Calculated properties

PSG with a cation fraction P/(P + Si) of 1/9 (model Si32P4O74), one H2O molecule, most stable site in a single supercell, center 2.16 Å from the nearest unperturbed host atom, shortest guest–host distance d(H–O) = 1.70 Å / r2SCAN on r2SCAN+rVV10 geometries (remark: not checked against measurements; the glass is a bond-switching model) / E(host + dissolved gas) − E(host) − E(free gas) -0.38 eV
tetragonal W2N (space group No. 141), interstitial aluminum / r2SCAN (remark: not checked against measurements; the host's order may not be its lowest; the ideal crystal is unstable in this method; a lower, wholly distorted structure isn't counted; it pushes an atom of N off its site) / solution energy of Al relative to bulk Al 6.34 eV
cubic TaC (space group No. 225), bound H–vacancy pair, with the vacancy on the C site,, H neighboring 6 Ta, incl. C vacancy formation, μ_H from H2(g), μ_C from pure C / r2SCAN (remark: not checked against measurements) / solution energy E_sol excluding zero-point energy 0.72 eV / ZPE-corrected solution energy 0.69 eV
Ti2N (space group P42/mnm), interstitial C, most stable site, C taken from diamond / PBEsol on rescaled r2SCAN geometries (remark: not checked against measurements; the lowest interstitial has a host atom off its site, which may take a high barrier to reach; in the undisturbed crystal it would dissolve less, bind to vacancies much more strongly and perhaps move faster) / solution energy E_sol excluding zero-point energy -0.42 eV
Li interstitial in a-SiBCN with 8% H, q = +1, E_F = E_g/2 above the VBM, average of the lowest-energy sites of all cells / HSE06 on r2SCAN geometries (remark: not checked against measurements; the glass is a bond-switching model; the guest binds to a flaw of the glass in some cells; the glass settled further in some cells) / insertion energy relative to an isolated Li atom -3.18 eV
an extra Al atom in amorphous La2Si2O7, charge +1, Fermi level at mid-gap, mean over cells' lowest sites / PBEsol on r2SCAN geometries (remark: not checked against measurements; a learned potential made the glass) / solution energy referenced to bulk Al -0.67 eV / insertion energy relative to an isolated Al atom -4.47 eV
tetragonal CuAl2 (space group No. 140), silver-for-copper substitution / optB86b-vdW on r2SCAN geometries (remark: not checked against measurements) / heat of solution of silver (references: bulk Ag and bulk Cu) 0.75 eV
porous organosilicate glass (SiCOH) with two methyl groups to three Si (modelled as Si27C18O45H54), one CH4 molecule, at one cell's lowest site, centred 2.9 Å from the nearest atom of the undisturbed glass, closest contacts H to H 2.53 Å and H to H 2.56 Å / r2SCAN+rVV10 (remark: not checked against measurements; the glass is a bond-switching model) / E(host + dissolved gas) − E(host) − E(free gas) -0.26 eV / change in zero-point energy on dissolution 0.03 eV